Calculated properties

| formula | symmetry | case | method | remark | result |
|---|---|---|---|---|---|
| fluorine-passivated α-Al2O3(0001) with 10.2 fluorine atoms per nm² | - | ligand transfer F* + SiHCl(CH3)2 → Cl* + SiHF(CH3)2, which hands Cl to a top Al atom (originally bonded to 2 O and 2 F), surface area of 1.37 nm² per cell | RPBE//r2SCAN+rVV10 | not checked against measurements; the starting site has a lower form | energy of the deepest well located, relative to the separated reactants -0.23 eV; ΔE from the most strongly bound state found to the isolated products 0.16 eV |
| GaAlSb2 | P-4m2 | Ge on Sb's site, an ordered alloy, with the pure elements as reservoirs | hybrid DFT (HSE06) | not checked against measurements | formation energy ΔE_f with the Fermi level at the center of the bandgap 0.58 eV; stable charge state q at midgap E_F -1 e; formation energy E_f of the defect with charge -1 for a Fermi level at the top of the valence band 1.12 eV |
| hydroxylated h-La2O3(0001) with 10.0 OH/nm² | - | reaction OH* + AcOH → OAc* + H2O (surface group's replacement), A = 1.20 nm² per surface cell | RPBE//r2SCAN+rVV10 | not checked against measurements; the product isn't quite the equation's | reaction energy after desorption of the gaseous product, relative to the separated reactants -0.36 eV; reaction energy from separated reactants to adsorbed products, before desorption -0.51 eV; E_des of the gaseous product 0.14 eV |
| monoclinic hafnium oxide | - | H_{i}-Sn_{Hf} associate, overall spin moment 1 μB when the defect charge is 0, 0 μB when it is -1, metastable arrangement when it is 0 | r2SCAN + one-dimensional multiphonon theory with HSE06 coupling | one charge is never the lowest (negative U); it has rearranged away from the named sites; the host also self-traps holes; from an extrapolated curve; other routes probably dominate; near or past the s-wave limit, so it only shows fast capture; depends on where the coupling is taken; such values missed their lab check badly, and real capture can be far faster | direct nonradiative multiphonon hole capture cross section at room temperature, initial charge state -1 5.8e-14 cm² |
| HfZrO4 | Pc | Mg on Hf's site next to a vacancy of O, on the O site with 2 Hf + 1 Zr neighbours at a mean 2.11 Å, net spin 1 μB at charge +1 and 0 μB at charge 0 | hybrid DFT (HSE06) | one charge is never the lowest (negative U); the host itself traps this carrier about as well | E(+/0) - E_VBM 0.73 eV; E_CBM - E(+/0) 4.89 eV |
| supported Ni3 cluster on the bare (10-10) facet of ZnO in the wurtzite (B4) structure | - | lowest total energy among the structures sampled, no cluster-surface reaction | r2SCAN+rVV10 | this method missed its lab check; the intact adatom is only metastable; rests on an intact structure that is metastable against reacting with the surface | E_b = [n E_adatom/slab − E_cluster/slab − (n − 1) E_slab]/n 0.66 eV; ΔE for detaching one adatom to infinite separation on the surface 0.94 eV |
| substitutional nitrogen impurity (N_O) in an amorphous oxide of Ga and Zn in the atomic ratio 1:2 | - | n-type limit (E_F at the CBM), references ½N2 and ½O2 | DFT (r2SCAN) | a learned potential made the glass; not checked against measurements, and a related check on crystals missed; a single hole may be bound too weakly | standard deviation of the defect formation energy across sites (q = 0) 0.19 eV |
| Y at the Σ7 symmetric tilt grain boundary of bcc Mo with boundary plane (321) and tilt axis [-111] | - | solute coverage of one atom per 0.93 nm² | DFT (r2SCAN) | not checked against measurements | surface segregation energy from a substitutional site in bulk Mo, solute at its most stable site on either fracture surface (negative if bound) -3.17 eV |
| monoclinic (P21/c) Hf0.5Zr0.5O2 with Sr on 6.25% of the cation sites and compensating vacancies on 3.12% of the O sites | - | clamped to the polar phase's (001) plane at -2% biaxial strain, in its own lowest orientation, one quasi-random Hf15Zr15Sr2O62 cell | DFT-PBEsol | not checked against measurements | energy referenced to the polar Pca21 film -19.2 meV per formula unit |
| TiAlN2 | I41/amd, tetragonal | In_{i} diffusion, ordered phase of the alloy | optB86b-vdW on r2SCAN geometries | not checked against measurements | migration barrier in all three dimensions 2.87 eV; solution energy at the highest saddle point, relative to bulk In 15.27 eV |
| carbon | Fd-3m, cubic | point defect Cd_{C}, charge -1, spin 1/2, about C3v symmetry, nucleus: C with 3 C at 1.48 to 1.50 Å and 1 Cd at 1.90 Å, 3.09 Å from the atom with the most spin, mean of 3 alike | r2SCAN on HSE06 geometries | - | ∫(ρ↑ − ρ↓) dV over the atom's Voronoi cell 0.051 electrons |
| amorphous Ga-Zn oxide (Ga:Zn = 5:1) | - | O atom (bonded to 2 Ga and 1 Zn; 3.44 Å from the defect) at an O vacancy (charge +2; the missing O was bonded to 2 Ga and 1 Zn; nearest metals Ga at 1.6 Å, Ga at 2.4 Å, Zn at 2.8 Å, Ga at 3.4 Å and Ga at 3.6 Å) | LAK on r2SCAN geometries | such values missed their lab check; a learned potential made the glass | ¹⁷O quadrupolar coupling constant C_Q 5.61 MHz |
| palladium at the coincidence-lattice interface of rhodium (111) with the oxygen-terminated (0001) face of α-quartz SiO2 | - | one solute atom per 0.81 nm², with SiO2 strained -1.5% and -1.5% to fit a 13:4 surface-cell match at 13.9° rotation | DFT-PBEsol | the same calculation in r2SCAN missed its lab check; an idealized interface, with no sites tried inside the SiO2; the fracture surfaces are metastable; the bare oxygen-rich face may have a lower form | change in Griffith work of interfacial separation per solute atom (Rice-Wang, negative if embrittling), solute on the rhodium fracture surface -0.64 eV |
| pristine (111) facet of Ni | - | ordered monolayer of the alcohol C10H5F17O (R-OH → RO* + ½ H2, R = 1H,1H,2H,2H-perfluorodecyl) | optB88-vdW on rev-vdW-DF2 geometries | this kind of calculation missed its lab check | most favourable monolayer density in terms of energy per molecule (of 2.4, 2.75 and 3.21) 3.21 molecules/nm² |
| gas-phase reaction Ga(CH3O)2(CH3) + CH3OH → Ga(CH3O)3 + CH4 | - | - | transition-state theory with Eckart tunneling on PW6B95-D3(BJ)//ωB97X-D3(BJ) | the same calculation in ωB97M-V missed its lab check on rates | log10 of the high-pressure-limit rate constant (cm³ molecule⁻¹ s⁻¹) at 100 °C -24.2; log10 of the high-pressure-limit rate constant (cm³ molecule⁻¹ s⁻¹) at 200 °C -22.3; log10 of the high-pressure-limit rate constant (cm³ molecule⁻¹ s⁻¹) at 300 °C -21.0; log10 of the high-pressure-limit rate constant (cm³ molecule⁻¹ s⁻¹) at 400 °C -20.0 |
| silanol-terminated SiO2(101) in the α-cristobalite structure, α_OH = 4.9 OH/nm² (single silanols only) | - | reaction O-Ni(acac)* + H2S → O-Ni(SH)* + Hacac (co-reactant's ligand exchange; following O-H* + Ni(acac)2 → O-Ni(acac)* + Hacac; the grafted Ni is bonded to one O and one OH of the surface), A = 1.63 nm² per surface cell | HSE06-D3(BJ)//r2SCAN+rVV10 | not checked against measurements | E_ads before reaction (negative = bound) -0.53 eV; reaction energy after desorption of the gaseous product, relative to the separated reactants 0.80 eV; energy of the separated products relative to the separated reactants, at the best site found 0.70 eV; reaction energy from separated reactants to adsorbed products, before desorption -0.29 eV; E_des of the gaseous product 1.09 eV |
| amorphous indium zinc oxide with an atomic In:Zn ratio of 2:1 | - | In atom (bonded to 5 O; 3.67 Å from the defect) at an O vacancy with one H 2.7 Å away (charge -1; as H on metal; the missing O was bonded to 3 In and 1 Zn; the metals nearest to the vacant site are In at 1.5 Å, In at 2.1 Å, Zn at 2.2 Å, In at 2.4 Å and In at 3.7 Å) | LAK on r2SCAN geometries | such values missed their lab check, which had only other elements; a learned potential made the glass; it may ionize in a larger cell; metals trap two of the electrons, and in HSE06 such forms are almost never as stable as charge +1 | QCC C_Q for In-115 213 MHz |
| amorphous indium zinc oxide with an atomic In:Zn ratio of 1:2 | - | O atom (bonded to 2 In and 3 Zn; to 2 In and 2 Zn without the defect; 3.61 Å from the defect) at an O vacancy holding two H (charge 0; as two H on metals; the missing O was bonded to 1 In and 3 Zn; nearest metals Zn at 1.9 Å, Zn at 2.0 Å, In at 2.1 Å, Zn at 2.7 Å and Zn at 2.9 Å) | DFT (r2SCAN) | such values missed their lab check; a learned potential made the glass | ¹⁷O quadrupolar coupling constant C_Q -2.12 MHz; quadrupole asymmetry parameter η 0.52 |
| OH- and H-passivated Si(100)-2×1 (one of each per dimer, OH lining one side of the row and H the other) | - | surface O atom (bonded to H and Si, and to Sn of the adsorbate; donating an H bond to O; level with the adsorbate-free surface's top heavy atom) beside intact adsorbed SnCl4, areal coverage of 0.85 per square nanometer | PBEsol ΔSCF on r2SCAN+rVV10 geometries | its lab check passed, but had no case like this; the surface is metastable, as it has a lower form; at best metastable, as a reacted form is lower | O 1s binding energy (referenced to the vacuum level of the adsorbate-free surface, calibrated to one measured line) 537.11 eV |
| bare zinc-blende ZnS(110) | - | Br atom (bonded to Zn of the surface; accepting an H bond from S) of reacted HBr (split into Br (on Zn) and H (on S)), areal coverage of 0.82 per square nanometer | PBEsol ΔSCF on r2SCAN+rVV10 geometries | not checked against measurements; other products may be lower | Br 3d5/2 binding energy minus that of Br bonded to H in gaseous HBr -3.66 eV |
| reaction Ti(CH3CH(CH3)O)4* → Ti(CH3CH(CH3)O)3(CH3C(CH3)O)* + H* on Si-terminated C54-TiSi2(111) precovered with 7.7 Cl per nm² | - | in-plane cell area 1.82 nm² | optB88-vdW//rev-vdW-DF2 | the same calculation in rev-vdW-DF2 missed its lab check on clean surfaces' barriers; the surface itself rearranges; the layer rearranges into a higher form than its reference, and a lower one may exist; may include a further rebuilding of the surface; it binds differently on the clean surface | transition-state destabilization relative to the clean surface, both energies referenced to the gas (positive = less stable) 1.25 eV |
| clean θ-TaN(0001) (Ta-terminated) | - | ordered monolayer of the amine C12H27N (R-NH2 → RNH2*, R = dodecyl), surface density 5.38 molecules per nm², 2 in each cell | rev-vdW-DF2 | this kind of calculation missed its lab check; such changes were mostly too negative | coating-induced work function change -3.11 eV |
| initially bare Ru(10-10), then modified (added O: 13.1 per nm²) | - | recoil ejection of RuO from the surface, kick along the outward normal to the group RuO as a whole with ligands that it shared with its neighbours, which has 8 Ru-Ru, 2 Ru-O and 2 O-Ru bonds to the surface and whose Ru lies 1.59 Å below the highest atom, 0.92 nm² cell at 0 K | r2SCAN molecular dynamics | this method missed its lab check on differences between elements' cohesive energies; it probably has to squeeze past another atom; the threshold for a recoil of one of its atoms alone could be quite different | threshold recoil energy 10.5 eV; ratio of threshold recoil energy to frozen-atom removal energy 1.14 |
| Ga–P bond cleavage in Ga(OH)2(H2O)-PH2 (a cluster model of GaP) by H3PO4 in aqueous solution | - | plus 2 explicit H2O, etchant conc. 1 M, route beginning with attachment of the incoming group to the metal | r2SCAN-D4/SMD//B3LYP-D4 | this method missed its lab check; includes the metal's uptake of water; the metal may hold too few waters | G(reactant complex) − G(separated reactants) at 25 °C -37.0 kJ mol⁻¹; ΔG of TS1 for Ga-O bond formation at 25 °C with respect to the separate reactants -1.0 kJ mol⁻¹; ΔG for forming the first intermediate, with the bond unbroken and a new non-water ligand on the metal, from the separate reactants at 25 °C -52.7 kJ mol⁻¹; ΔG(TS2, 2 H transfers) vs. separated reactants at 25 °C -3.2 kJ mol⁻¹; free energy of intermediate 2, with the bond unbroken and a new non-aqua ligand on the metal centre, relative to the isolated reactants at 25 °C -29.0 kJ mol⁻¹; Gibbs free energy change from the separated reactants to the product complex at 25 °C -34.2 kJ mol⁻¹ |
| wurtzite-phase Ga0.67Sc0.33N (0001) layer between two grounded C-terminated TiC (111) contacts | - | 8 cation layers thick, ordered alloy with zigzag minority-cation chains, rock-salt TiC strained to match the film, single domain | r2SCAN+rVV10 | not checked against measurements; the electrode is strained by up to 6.3%; an electrode reconstructed; an interface reacted | fraction of the bulk out-of-plane polarization retained at the center of the film 101 % |
| an extra Ni atom in amorphous TiSi2O6 | - | charge 0, mean over cells | DFT (r2SCAN) | a learned potential made the glass | Bader charge of nickel (Ni) at the beginning of the diffusion hop 0.37 e; N↑ − N↓ in the initial state of migration 0.0 Bohr magnetons; first-neighbor distance of Ni at the starting point of the migration path 1.77 angstrom; E_strain(IS) of the amorphous host, migration 1.11 eV |
| reaction Rh(C2H4)2(acac)* → Rh(C2H4)(acac)* + C2H4* on Rh(211) precovered with 11.2 B per nm² | - | 1.78 nm² cell, acac: acetylacetonate | harmonic transition-state theory on optB88-vdW//rev-vdW-DF2 | the same calculation in rev-vdW-DF2 missed its lab check on clean surfaces' barriers; DFT didn't follow the whole path; may be too fast, as any rise to the separated fragments isn't counted | log10(k_f/s⁻¹) at 200 °C 11.8; log10(k_f/s⁻¹) at 300 °C 12.1; log10(k_f/s⁻¹) at 400 °C 12.3; log10 γ at 300 °C, γ = reaction probability per gas-surface collision 0.0 |
| amorphous In-Ga-Zn-O (In:Ga:Zn = 1:1:2) | - | Zn atom (bonded to 4 O; 3.83 Å from the defect) at an O vacancy (charge +2; the missing O was bonded to 2 In and 2 Zn; nearest metals Zn at 1.8 Å, In at 2.3 Å, In at 2.3 Å, Zn at 2.8 Å and Ga at 3.3 Å) | LAK on r2SCAN geometries | such values missed their lab check; a learned potential made the glass | C_Q(⁶⁷Zn) 6.5 MHz |
| O dangling bond (backed by one Si) with added H near the interface of amorphous SiO2 on monolayer MoS2 | - | depth in a-SiO2 = 1.1 Å, relative to interface 1 | HISS | one site in one model; shallow levels aren't counted; a lower structure may be missing | lowest-energy charge state throughout the monolayer MoS2 gap 0.00 e |
| InAl3As4 | P-43m, cubic | point defect Sn_{As}, ordered phase of the alloy | DD-RSH-CAM | this method missed its lab check on levels | ZPL energy for electron capture by the 0 charge state 1.46 eV; relaxation energy E_rel (electron capture, initial charge 0) 0.28 eV; ⟨ħω⟩ (e⁻ capture, initial q = 0) 26 meV; lower bound on the Huang–Rhys factor S for electron capture in charge state 0 11.0; classical NMP barrier (e⁻ capture, initial charge state 0) 1.23 eV; free-to-bound emission peak (radiative electron capture, initial q = 0) 1.18 eV |
| the reaction CCHCHCCO* → CCHCHC* + CO* on Pt(111) | - | - | RPBE//rev-vdW-DF2 | - | activation barrier relative to the adsorbed reactant 0.92 eV |
| amorphous gallium zinc oxide with an atomic Ga:Zn ratio of 1:1 | - | Ga atom (bonded to 4 O; 1.79 Å from the defect) at an O vacancy (charge +2; the missing O was bonded to 2 Ga and 1 Zn; nearest metals Ga at 1.8 Å, Zn at 2.5 Å, Ga at 2.6 Å, Ga at 2.7 Å and Ga at 3.4 Å) | HSE06 on r2SCAN geometries | such values missed their lab check; a learned potential made the glass; includes a lasting rearrangement of the glass | quadrupole interaction constant C_Q of the ⁷¹Ga nucleus 24.9 MHz |